With HSE06 hybrid DFT, we obtain for Sr3ZnIn (Cmcm) a theoretical band gap of 0.00 eV. With r2SCAN+SOC, we obtain for CuSnSb (P3m1) a density of states within about 0.4 eV of the Fermi energy of 0.391 states/eV per atom. Calculations on a neutral gallium self-interstitial in hexagonal Ta6Ga5 (No. 194) (44-site supercell, μ_Ta at the Ta-rich limit) with DFT (PBEsol) yield an energy of formation of 0.23 eV. With SOGGA, we obtain for Co substituting for Cu (site 1 of 2) in Pt3Cu4 (R3) (1 in 16) a density of states within about 0.4 eV of the Fermi energy of 0.762 states/eV per atom, a spin polarization P close to the Fermi level of -12.94 %, a net spin magnetic moment per cell of 2.651 μ_B and a max. atomic spin moment ms of 1.750 μ_B. Calculations on the (010) surface of UReB4 (Cmmm) (9.3 Å film) with r2SCAN+SOC (remark: doubtful: it includes the strain energy of another functional's geometry) yield a surface energy σ of 2.80 J m-2. With HSE06 hybrid DFT, we obtain for the (010) facet of monoclinic Ag6ZnGa5 (No. 12) (4.4 Å slab) a theoretical band gap of 0.00 eV. With PET-MAD-S 1.6 (machine-learned potential), we obtain for CaAl2Te4 (I422) an elastic stiffness c44 of 19.43 GPa and a Hill-averaged Poisson ratio of 0.305. Calculations on the (110) facet of orthorhombic Sc2Ag3Ga2 (No. 65) (12.0 Å slab) with HSE06 hybrid DFT yield a density of states within about 0.2 eV of the Fermi energy of 0.416 states/eV per atom. Calculations on a neutral Pd vacancy (site 4 of 4) in Ti2NbPd9 (P4/mmm) (48-atom cell, from the pure elements) with SevenNet-0 (machine-learned potential) yield an energy of formation of 1.60 eV. With r2SCAN meta-GGA, we obtain for tetragonal uranium oxytelluride (No. 129) (remark: doubtful: the cells may be in different spin or electronic states, so their differences needn't come from the stated change) a density of states within about 0.4 eV of the Fermi energy of 1.047 states/eV per atom and a spin polarization P close to the Fermi level of 92.75 %. Calculations on the (10-11) facet of hexagonal HfCu2 (No. 191) (6.7 Å slab) with HSE06 hybrid DFT yield a density of states within about 0.2 eV of the Fermi energy of 0.516 states/eV per atom. Calculations on a substitutional antimony impurity at the selenium site in rhombohedral BeZnSeTe (No. 160) (substitution level 1/7) with DFT (PBEsol) (remark: doubtful) yield a theoretical E_gap (HOMO-LUMO) of 0.000 eV.